Computed values

r²SCAN+D3 run on yttrium orthovanadate in #141 finished: ε∞ = 3.97
revPBE+D3 run on GdFeO3-type barium zirconium sulfide finished: ε∞ = 9.51
r²SCAN0 run on CaTe2O5 in #14 finished: ε∞ = 3.24
PBE+U run on BiMg2VO6 in #62 finished: ε∞ = 3.98